Task: estimate the r2SCAN ΔSCF on HSE06 geometries result for a Si atom (bonded to 1 O at 1.66 Å, 1 N at 1.70 Å and 2 Si at 2.35 to 2.37 Å; bonded to the added N; 2.7 Å into the Si from the interface) at a regular Si-Si bond with added NH (charge 0; 1.4 Å into the Si from the interface) in a stack of SiO2 on Si(001) (model 2) (remark: atoms' shifts narrowly missed their lab check; one small model of the interface; the frozen core made Si's shifts 12% too large in test molecules).
Answer: binding-energy shift of the Si 2p photoemission line from its mean position in the defect-free Si interior 1.39 eV

Q: What does transition-state theory on rev-vdW-DF2//r2SCAN+rVV10 give for Ge2H6 adsorbed on SiO$_{2}$ (amorphous, dried, strained exposed Si, 1.4 free OH/nm²) (cell footprint 1.45 nm²) (remark: not checked against measurements; one patch of a glass that a learned potential made; the slab has a lower form)?
A: The Arrhenius E$_{a}$ for molecular desorption at 250 °C is 0.36 eV, the log10 of the molecular desorption rate constant in s⁻¹ at 150 °C is 11.7, the log10 of the molecular desorption rate constant in s⁻¹ at 250 °C is 12.5 and the log10 of the molecular desorption rate constant in s⁻¹ at 350 °C is 13.0.

Q: What does HSE06 (relaxed in HSE06) give for interstitial H in a non-crystalline In-Ga-Zn mixed oxide (In:Ga:Zn = 5:1:3 by moles of metal) (remark: a learned potential made the glass; not checked against measurements; the RPA puts such levels lower in energy; some of its traps are shallow in r2SCAN, and may ionise in a larger cell)?
A: The standard deviation over samples of the +1/-1 occupancy level, each charge at its most stable site is 0.07 eV.

Q: What does HSE06 at r2SCAN's lattice give for Al on Ga's site in InGaZnO4 (P2/m) (Ga and Zn ordered in rows, charge 0, Cs symmetry)?
A: The ⟨d(Al–O)⟩ over 3 O neighbors of the defect Al is 1.818 Å.

Q: What does r2SCAN + Boltzmann transport with a constant mean free path give for MAX-phase Ti$_{2}$GaC (cell and coordinates from the r²SCAN meta-GGA) (remark: not checked against measurements)?
A: The three-axis average of the transverse orbital MR at a field-mean free path product of 100 T nm is 2.1 %, the three-axis average of the transverse orbital MR at a field-mean free path product of 1000 T nm is 60 %, the orbital contribution to the longitudinal magnetoresistance at Bλ = 100 T nm, averaged over x, y and z is 0.54 % and the orbital contribution to the longitudinal magnetoresistance at Bλ = 1000 T nm, averaged over x, y and z is 9.6 %.

Task: estimate the r2SCAN+rVV10 result for H-passivated Si(111) slab, one H per top Si atom, with 2.6 HCl per square nanometre adsorbed on it (simulation cell with a 1.15 nm² cross-section parallel to the surface) (remark: a rebuilt layer, which a real surface needn't reach; from a provisional projection).
Answer: mean ICOHP for Cl-Si pairs where the added Cl binds to 1 Si -7.26 eV and mean Cl-Si bond order (ICOBI) for added Cl bonded to 1 Si 0.89

Q: What does r2SCAN give for a suspended (10-10)-oriented film, 0.47 nm in thickness, of Ru (P6$_{3}$/mmc) (4 atomic layers, both surfaces Ru-terminated and cleaved 0.78 Å above the next layer, T = 300 K, transport along [0001]) (remark: not checked against measurements)?
A: The G$_{ball}$/W (ΔE$_{F}$ = -0.2 eV) is 10.7 G₀/nm, the G$_{ball}$/W (ΔE$_{F}$ = -0.1 eV) is 10.5 G₀/nm, the G$_{ball}$/W (ΔE$_{F}$ = +0.1 eV) is 12.1 G₀/nm and the G$_{ball}$/W (ΔE$_{F}$ = +0.2 eV) is 10.0 G₀/nm.

Q: What does one-shot HSE06 on r2SCAN+rVV10 orbitals and geometries give for a free-standing wurtzite (P6_3mc) ZnO(11-20) slab with 10 cation layers (H$_{2}$O coverage of 1 per 29 Å² on each side) (remark: not checked against measurements)?
A: The 0 K formation energy E$_{form}$ relative to wurtzite bulk (P63mc) and H$_{2}$O(g) is 77.3 meV per cation.

Q: What does r2SCAN give for an O atom (bonded to 1 In and 3 Zn; 2.80 Å from the defect) at an O vacancy holding two H (charge 0; as two H on metals; the missing O was bonded to 4 Zn; nearest metals Zn at 1.9 Å, Zn at 2.0 Å, Zn at 2.1 Å, Zn at 2.1 Å and Zn at 3.7 Å) in amorphous 1:1:4 indium-gallium-zinc oxide (remark: not checked against measurements; a learned potential made the glass; includes a lasting rearrangement of the glass; with the core hole its sign may differ)?
A: The O 1s binding energy shift in the initial-state approximation, relative to the O mean in the pristine film is -0.26 eV and the initial-state oxygen 1s core-electron binding energy minus that of the same atom without the defect is -0.10 eV.

Task: estimate the harmonic transition-state theory on RPBE//rev-vdW-DF2 result for the reaction MoHCp(CO)3* → MoHCp(CO)2* + CO* on Mo(110) (remark: it probably has a faster way to split).
Answer: log10 of the rate constant of the forward reaction in s⁻¹ at 200 °C 12.5, log10 of the rate constant of the forward reaction in s⁻¹ at 300 °C 12.5, log10 of the rate constant of the forward reaction in s⁻¹ at 400 °C 12.5, log10 k$_{b}$ (s⁻¹ per site, unit coverages) at 300 °C 4.8 and common logarithm of the reaction probability per molecule striking the surface from the gas at 300 °C 0.0

Q: What does scalar-relativistic r2SCAN give for an isolated neutral As–Cs atom pair (head-on impact, CM-frame energies, lowest electronic state obtained) (remark: not checked against measurements)?
A: The distance of closest approach at 1000 eV is 0.675 Å and the distance of closest approach at 3000 eV is 0.4749 Å.

Task: estimate the r2SCAN-D4//PBE0-D3(BJ) result for the gas-phase reaction Hf(NEtMe)(OMe)3 → Hf(NHMe)(OMe)3 + C2H4 (remark: not checked against measurements).
Answer: enthalpy of activation at 298 K (one step) 269.5 kJ mol⁻¹